Task: estimate the r2SCAN+rVV10 result for zinc blende Al0.83Sc0.17N with substitutional O on 6.25% of anions, charge-compensated by cation vacancies on 2.08% of the cation sublattice (zero external stress, random alloy modelled by one Al39Sc8N45O3 SQS) (remark: not checked against measurements).
Answer: unit-cell parameter a 4.446 Å

Task: estimate the rev-vdW-DF2//r2SCAN+rVV10 result for the reaction Al* + 3 F* + 2 SiBr4(g) → Al vacancy + AlFBr2(g) + 2 SiFBr3(g) at a top Al atom (originally bonded to 3 O and 3 F) on α-Al2O3(0001) slab with a fluorinated surface holding 15.3 F per nm² (1.37 nm^2 surface supercell) (remark: r2SCAN+rVV10 missed its lab check on which materials etch).
Answer: overall reaction energy per atom removed 3.54 eV

Q: What does LAK + Boltzmann transport with a constant relaxation time give for TiRuGe (Ima2) (crystal structure from r2SCAN, cell edges c, a, b in order of increasing length) (remark: the same calculation in r2SCAN missed its lab check on Hall coefficients for a constant mean free path; so anisotropic that a polycrystal's value can lie far from the mean)?
A: The ordinary RH at 295 K (H ∥ a, low-field limit, negative if electron-like) is -11.1 ×10⁻¹⁰ m³/C, the ordinary RH (B ∥ b, B → 0, 295 K) is 9.93 ×10⁻¹⁰ m³/C, the normal Hall coefficient at 295 K in a weak magnetic field parallel to c (negative for n-type conduction) is -5.56 ×10⁻¹⁰ m³/C and the ordinary ⟨RH⟩ (295 K, B → 0, orientation average) is -2.26 ×10⁻¹⁰ m³/C.

Task: estimate the PBE0-D3(BJ)/SMD//B3LYP-D4 result for Si–Si bond breaking by F⁻ attack on Si(SiH3)2(OH)-SiH3 in water (cluster model for Si) (1 further explicit water, etchant at 1 mol/L, associative path) (remark: this method missed its lab check; the change with temperature is unreliable; B3LYP-D4 and ωB97M-V disagree, so the saddle may be misplaced; with so few waters the separated reactants lie too high, so the etchant seems too reactive).
Answer: log10(k_Eyring/s⁻¹) per bond at 80 °C with 1 mol/L etchant 6.5

Task: estimate the RPBE//rev-vdW-DF2 result for the reaction MoH(CO)3* → MoH(CO)2* + CO* on Mo(110).
Answer: Ea from the adsorbed reactant 0.15 eV

Q: What does r2SCAN+rVV10 on rev-vdW-DF2 geometries give for an ordered monolayer of the thiol C10H5F17S (R-SH → RS* + ½ H2, R = 1H,1H,2H,2H-perfluorodecyl) on bare (111)-oriented silver surface (surface density 3.47 molecules per nm², 1 in each cell) (remark: not checked against measurements)?
A: The work function Φ of the uncoated substrate is 4.51 eV.

Q: What does HSE06-D3(BJ)//r2SCAN+rVV10 give for the etch step *OH + *OH → *O + H2O(g) (H2O forming from OH and a neighbouring OH; once the site has reacted with 2 HBr) on clean MgO(100) surface (supercell cross-section 1.41 nm²) (remark: not checked against measurements; a higher saddle may lie on the way; the initial surface may have a lower form; the saddle covers only a later part of the step; the saddle covers only part of the step)?
A: The ΔE‡_rev (adsorbed products → TS) is 0.85 eV.

Task: estimate the scalar-relativistic r2SCAN result for a single gas-phase pair of neutral Zr and Cs atoms (lowest-lying state found, classical elastic scattering, repulsive part of the interaction, vs. relative kinetic energy) (remark: not checked against measurements).
Answer: diffusion cross-section Q⁽¹⁾ at E = 100 eV 5.93 Å², diffusion cross-section Q⁽¹⁾ at E = 300 eV 3.64 Å², diffusion cross-section Q⁽¹⁾ at E = 1000 eV 1.94 Å² and diffusion cross-section Q⁽¹⁾ at E = 3000 eV 1.04 Å²